First-principles data

Crystal  Space group  System  Method  Remark  Highest-frequency Γ mode without LO–TO splitting [cm⁻¹]
In2 N6 Sc3 Y1  P3m1  +1.5% biaxial strain parallel to (10-10)  PBEsol  without LO-TO splitting  601